First-principles data

[r2SCAN meta-GGA] ScHf₃C₄ (Pm3̄m), dilute Cu impurity: solution energy of Cu relative to its pure element = 1.73 eV, enthalpy of solution of Cu at saturation = 1.75 eV, relaxation volume of the Cu solute = 10.4 Å3, enthalpy of solution at saturation relative to that from the pure element = 0.02 eV